Calculated properties

Formula, Space group, System, Functional, Result
trigonal PbSi7C8, #156, pressurized to 20 GPa, r2SCAN, min. optical phonon freq. at Γ (imag. as negative) 58.89 cm⁻¹
SbNbS4, P-6m2, +2% biaxial strain in the (0001) plane, LDA, min. optical phonon freq. at Γ (imag. as negative) 31.91 cm⁻¹
rhombohedral Al2NP, #160, biaxially strained by +1.5% in the (0001) plane, PBEsol, min. optical phonon freq. at Γ (imag. as negative) 148.7 cm⁻¹
hexagonal WSiC2, #186, biaxially strained by -1% in the (0001) plane, PBE, min. optical phonon freq. at Γ (imag. as negative) 59.62 cm⁻¹
tetragonal InTe, #140, -, r2SCAN+SOC, min. optical phonon freq. at Γ (imag. as negative) -36.22 cm⁻¹
rhombohedral SrPbCl4, #166, uniaxial [11-20] strain of +1.5%, PBE, min. optical phonon freq. at Γ (imag. as negative) 34.06 cm⁻¹; average ε_∞ 3.665; long-wavelength refractive index n_∞ averaged over polarisation directions 1.914
trigonal GaIn2BBi4, #156, -, PET-OMat-S (machine-learned potential), min. optical phonon freq. at Γ (imag. as negative) 16.60 cm⁻¹
orthorhombic ZrVCu6, #25, -, MACE-MPA-0 (machine-learned potential), min. optical phonon freq. at Γ (imag. as negative) 102.9 cm⁻¹
rhombohedral LiCdO2, #166, -, SevenNet-l3i5 (machine-learned potential), min. optical phonon freq. at Γ (imag. as negative) 169.4 cm⁻¹
anduoite (RuAs2), -, "uniaxial strain ∥ [010]: +1.5%, transverse dimensions constant", SevenNet-l3i5 (machine-learned potential), min. optical phonon freq. at Γ (imag. as negative) 85.80 cm⁻¹
hexagonal PtSb, #194, using the PtBi cell parameters, MACE-MPA-0 (machine-learned potential), min. optical phonon freq. at Γ (imag. as negative) 26.15 cm⁻¹
rhombohedral Al2PSb, #160, pressurized to 1 GPa, PBE, min. optical phonon freq. at Γ (imag. as negative) 72.76 cm⁻¹
rhombohedral KLiNb2O6, #146, -, MACE-MPA-0 (machine-learned potential), min. optical phonon freq. at Γ (imag. as negative) 131.9 cm⁻¹
hexagonal LiI, #186, -, CHGNet 0.3.0 (machine-learned potential), min. optical phonon freq. at Γ (imag. as negative) 20.56 cm⁻¹
ZrPt2CoSi4, Pm, -, PET-OMat-S (machine-learned potential), min. optical phonon freq. at Γ (imag. as negative) 51.07 cm⁻¹
orthorhombic BaPbTi2O6, #38, -, MACE-MPA-0+D3(BJ) (machine-learned potential), min. optical phonon freq. at Γ (imag. as negative) 34.08 cm⁻¹
O3-NaScO2, R-3m, -, PET-OMat-S (machine-learned potential), min. optical phonon freq. at Γ (imag. as negative) 155.8 cm⁻¹
cubic VFe2Al, #225, uniaxial [001] strain of -3%, PET-OMat-S (machine-learned potential), min. optical phonon freq. at Γ (imag. as negative) 238.0 cm⁻¹
monoclinic LaScSi2O7, #5, -, MACE-MPA-0 (machine-learned potential), min. optical phonon freq. at Γ (imag. as negative) 79.08 cm⁻¹
trigonal MgGeZnO3, #156, -, PBEsol, min. optical phonon freq. at Γ (imag. as negative) -61.20 cm⁻¹
tetragonal ScAgTi2O6, #121, -, MACE-MPA-0 (machine-learned potential), min. optical phonon freq. at Γ (imag. as negative) -234.0 cm⁻¹
CuInCr4S8, F-43m, -, MACE-MPA-0 (machine-learned potential), min. optical phonon freq. at Γ (imag. as negative) 96.40 cm⁻¹
InSbSeTe2, -, "ultrathin sheet, using the BiSbSeTe2 cell parameters", PET-OMAD-S (machine-learned potential), min. optical phonon freq. at Γ (imag. as negative) 33.42 cm⁻¹
tetragonal SrNi2As2, #139, biaxially strained by +1% in the (001) plane, PBE, min. optical phonon freq. at Γ (imag. as negative) -33.70 cm⁻¹
tetragonal Ti2CrB2, #127, -, PET-OMat-S (machine-learned potential), min. optical phonon freq. at Γ (imag. as negative) 179.9 cm⁻¹
orthorhombic TiSi2O6, #21, pressurized to 6 GPa, rigid-ion Morse (force field), min. optical phonon freq. at Γ (imag. as negative) -128.0 cm⁻¹
CdCr2S4 thiospinel, -, biaxially strained by +2.25% in the (001) plane, r2SCAN, min. optical phonon freq. at Γ (imag. as negative) 88.81 cm⁻¹
YInN2, R-3m, -, PBEsol, min. optical phonon freq. at Γ (imag. as negative) 108.9 cm⁻¹; average ε_∞ 8.825
monoclinic PtCo3GeSi3, #6, -, PET-OMat-S (machine-learned potential), min. optical phonon freq. at Γ (imag. as negative) 102.2 cm⁻¹
orthorhombic In2GaP3, #36, -, PET-OMat-S+D3(BJ) (machine-learned potential), min. optical phonon freq. at Γ (imag. as negative) 55.76 cm⁻¹
tetragonal PbSi4, #119, -, MACE-MPA-0 (machine-learned potential), min. optical phonon freq. at Γ (imag. as negative) 40.48 cm⁻¹
CdHgS2, P3m1, "+1.5% biaxial strain in the (0001) plane, other dimensions held", PET-OMAD-S (machine-learned potential), min. optical phonon freq. at Γ (imag. as negative) 30.35 cm⁻¹